Calculated properties

Formula  Space group  Functional  Electronic part of the relative permittivity (εel)  Refractive index  Double refraction  Reflectivity below the band gap  High-frequency polarizability α∞ [Å³ per formula unit]
RbNi(CN)2Cl  I4/mmm, no. 139  hybrid DFT (HSE06)  2.87  1.69  0.036  0.066  12.5